formula	symmetry	system	method	result	measured
NiAs-type molybdenum mononitride	P63/mmc, #194	+1.5% biaxial strain in the (11-20) plane	r²SCAN	lattice parameter along the a axis 2.878 angstrom; lattice parameter c 5.760 angstrom; ρ 8.954 g/cm3; average distance from each atom to its closest neighbor 2.189 angstrom; shortest center-to-vertex distance in the N coordination polyhedron 2.189 angstrom; longest center-to-vertex distance in the N coordination polyhedron 2.195 angstrom	unstrained MoN (hexagonal): density = 9.2 g/cm³ (298 K)
GaIn2P2As	Imm2, #44	-	GGA-PBE	lattice parameter along the a axis 4.145 angstrom; b 4.162 angstrom; lattice parameter c 17.74 angstrom; ρ 4.734 g/cm3; average distance from each atom to its closest neighbor 2.517 angstrom	-
B2 nickel monoaluminide	Pm-3m, #221	at 5 GPa	r²SCAN	lattice parameter along the a axis 2.836 angstrom; ρ 6.235 g/cm3; average distance from each atom to its closest neighbor 2.456 angstrom; shortest center-to-vertex distance in the Ni coordination polyhedron 2.456 angstrom; longest center-to-vertex distance in the Ni coordination polyhedron 2.456 angstrom; volume change -2.633 %	NiAl (B2, Pm-3m) at ambient pressure: a = 2.887 Å, density = 5.9 g/cm³ (approximate)
MoW2Nb	P2/m, #10	-	r²SCAN	lattice parameter along the a axis 2.764 angstrom; b 4.535 angstrom; lattice parameter c 5.287 angstrom; ρ 14.17 g/cm3; average distance from each atom to its closest neighbor 2.754 angstrom; angle β between the conventional lattice vectors a and c 100.2 deg	-